DFT results

PBEsol on r²SCAN geometries predicts that W substituting for Ti in amorphous TiB2 (site average) (remark: not checked against measurements; a learned potential made the glass; some hops differ from the host atom's; sites were chosen for an easy hop of the host's atom) has a dopant–vacancy pair binding energy, adjacent Ti vacancy, positive if attractive of 0.05 eV and a relative activation energy for vacancy hopping vs Ti (barrier difference less binding) of 0.85 eV.
RPBE on r²SCAN geometries predicts that Hf substituting for Ti in amorphous Ti38B25N37 (site average) (remark: not checked against measurements; a learned potential made the glass; sites were chosen for an easy hop of the host's atom) has a dopant–vacancy pair binding energy, adjacent Ti vacancy, positive if attractive of 0.31 eV, a vacancy-mediated migration barrier into an adjacent Ti vacancy of 1.06 eV and a relative activation energy for vacancy hopping vs Ti (barrier difference less binding) of -0.41 eV.
RPBE on r²SCAN geometries predicts that Al substituting for Ti in amorphous Ti42C17N41 (site average) (remark: not checked against measurements; a learned potential made the glass; only 2 sites gave a value; sites were chosen for an easy hop of the host's atom) has a dopant–vacancy pair binding energy, adjacent Ti vacancy, positive if attractive of 0.18 eV and a relative activation energy for vacancy hopping vs Ti (barrier difference less binding) of -0.64 eV.